Calculated properties

| compound | space group | theory | formation energy [eV per atom] |
|---|---|---|---|
| RuCu8 | I4/mmm | MACE-MPA-0 (machine-learned potential) | 0.12 |